Calculated properties

m-HfO2 (-111) slab in vacuum (P21/c, 5 cation layers), with 2 H2O taken up on each face per 44 Å² cell | LDA on r2SCAN+rVV10 geometries (remark: not checked against measurements; sensitive to the arrangement of H) | absolute vacuum-level difference between the two surfaces 0.00 eV
slab model of the orthorhombic Pca21 ZrO2 (110) surface (free-standing, 8 cation layers), polar axis c, with 3 × (O replaced by NH) on each face per 37 Å² cell | PBEsol on r2SCAN+rVV10 geometries (remark: not checked against measurements; sensitive to the arrangement of H) | absolute vacuum-level difference between the two surfaces 0.41 eV